Simulation summary

Pb₃SnO₄ [Pm], -2% equibiaxial strain in (001) / rev-vdW-DF2 / volume per atom 18.6 Å^3/atom
SrPbTi₂O₆ [P4/mmm] / PBE (remark: doubtful) / harmonic mean of the directional hole effective masses 1.443 m0
L12 NbRu₃, at a pressure of 7.5 GPa / PBEsol / unit cell dimension a 3.818 Å / D_calc 11.82 g/cm^3 / average nearest-neighbour interatomic distance 2.700 Å
SnO, sheet, +1.5% biaxial strain in its plane / PBE / calculated energy band gap 2.80 eV
BiSbTe₃ [R3m] / SevenNet-l3i5+D3(BJ) (machine-learned potential) / elastic constant C44 24.98 GPa
Ge₂SbAsTe₅ [P3m1], -0.5% equibiaxial strain in (0001) / rev-vdW-DF2 / calculated minimum vertical band gap 0.268 eV
LiAg₄Sb₂ [R-3m] / PBE / calculated energy band gap 0.00 eV
CuAl₃ [P4/mmm] / r2SCAN / DOS within ~0.2 eV of EF 0.279 states/eV per atom / relative energy E_rel (reference: Cmmm structure) -54.29 meV per atom